DFT results

m-HfO2, Ag_Hf, charge -2, spin 1/2, about C1 symmetry, nucleus: Ag with 4 O at 2.06 to 2.23 Å, part of the defect and with the most spin by r²SCAN on HSE06 geometries → spin-up minus spin-down electron count in the atom's Voronoi cell 0.487 electrons
bare A face of GaAs(111) reconstructed with 2×2 periodicity, reaction Sb(CH3)3(g) → Sb(CH3)2* + CH3* (dissociative adsorption; Sb(CH3)2 goes to the Ga atom and CH3 to the As atom) at two bonded surface atoms (bare Ga and bare As), A = 1.66 nm² per surface cell by RPBE//r²SCAN+rVV10 (remark: not checked against measurements) → adsorption energy before reaction (negative if bound) -0.04 eV, energy of the product relative to the separated reactants 0.80 eV
CdF2(111), reaction Cd* + 2 F* + 2 SiBr4(g) → Cd vacancy + CdBr2(g) + 2 SiFBr3(g) at a top Cd atom (originally bonded to 7 F), 1.50 nm² cell by rev-vdW-DF2//r²SCAN+rVV10 (remark: r2SCAN+rVV10 missed its lab check on which materials etch) → overall reaction energy per atom removed 0.80 eV
substitutional Hf on the W site in amorphous Ru46W28N26, unweighted average over sites by RPBE on r²SCAN geometries (remark: not checked against measurements; a learned potential made the glass; only 2 sites gave a value; sites were chosen for an easy hop of the host's atom) → E_bind to an adjacent W vacancy (> 0 for attraction) -0.12 eV, hopping barrier to a neighbouring vacant W site 0.85 eV, vacancy-hop activation energy relative to W self-diffusion (migration barrier difference minus binding energy) -0.34 eV
Ni(CH2CHCH) on the Al/Ni-terminated (110) surface of NiAl at an initial Al(CH3) coverage of 6.4 nm⁻², in-plane cell area 0.94 nm² by rev-vdW-DF2 (remark: the layer rearranges into a higher form than its reference, and a lower one may exist; an adsorbed state may be short-lived) → closest Ni(ads)–Al(surf) contact 2.25 Å, minimum Ni-Ni bond length between adsorbate and surface 2.70 Å
a single Au adatom on W(110), with half a layer of O in threefold hollows (2×1), unreacted with the surface by PBEsol (remark: the same calculation in r2SCAN+rVV10 missed its lab check) → −E_ads, relative to the free atom (positive for stable adsorption) 3.39 eV
(100) surface of α-PbO2-type (Pbcn) TiO2, Δμ(H2O) = -1.0 eV vs. the isolated molecule at 0 K, lowest surface-energy termination found by r²SCAN+rVV10 (remark: this method missed its lab check) → surface formation energy 1.34 J/m^2
amorphous In-Ga-O with In:Ga = 1:1, In atom (with a share of the trapped electrons; neighbours O at 2.14, 2.18, 2.20 and 2.51 Å; nearest metal Ga at 2.67 Å; 1.65 Å from the defect) at an O vacancy (charge 0; the missing O was bonded to 1 In and 2 Ga; nearest metals Ga at 1.5 Å, In at 1.6 Å, Ga at 2.6 Å, Ga at 3.3 Å and In at 3.4 Å) by r2SCAN (remark: a learned potential made the glass) → ns(defect) − ns(no defect) within the same atom's sphere 0.13
Ru(0001) surface with a 1/4 ML p(2×2) oxygen adlayer in hcp hollow sites, C atom (bonded to 3 H and C; one of 2 alike) of intact adsorbed SiH3(NEt2), areal coverage of 0.99 per square nanometer by PBEsol ΔSCF on r²SCAN+rVV10 geometries (remark: its lab check passed, but had no case like this; at best metastable, as a reacted form is lower; the hole is probably overscreened in this small cell) → BE(C 1s) relative to the Fermi edge with single-line experimental calibration 284.36 eV
Si(100)-(2×1):H, one H per surface dimer atom, reaction Si-H* + Sb(NMe2)3 → Si-Sb(NMe2)2* + HNMe2 (ligand exchange on a hydrogen-ended surface), A = 1.18 nm² per surface cell by transition-state theory on r²SCAN+rVV10 (remark: not checked against measurements) → log10 of the surface reaction rate constant in s⁻¹, starting from the adsorbed state, at 100 °C 6.1, log10 of the surface reaction rate constant in s⁻¹, starting from the adsorbed state, at 200 °C 7.5, log10 of the surface reaction rate constant in s⁻¹, starting from the adsorbed state, at 300 °C 8.3, log10 of the surface reaction rate constant in s⁻¹, starting from the adsorbed state, at 400 °C 9.0
bare Ti(0001) slab, O atom (in CH3O; bonded to C, and to 3 Ti of the surface) of reacted MeOH (split into CH3O (on Ti) and H (on Ti)), areal coverage of 0.84 per square nanometer by r²SCAN ΔSCF on r²SCAN+rVV10 geometries (remark: its lab check passed, but had no case like this; other products may be lower) → BE(O 1s) relative to the Fermi edge with single-line experimental calibration 532.43 eV
reaction Mo(PhEt)2* → Mo(cyclo[C(CHCH3)CHCHCHCHCH])(PhEt)* + H* on Mo(321) precovered with 0.6 PhEt per nm², 1.67 nm² cell, PhEt: ethylbenzene by rev-vdW-DF2 (remark: this method missed its lab check on clean surfaces' barriers; it binds differently on the clean surface) → transition-state destabilisation relative to the clean surface, both energies referenced to the gas (positive = less stable) 0.33 eV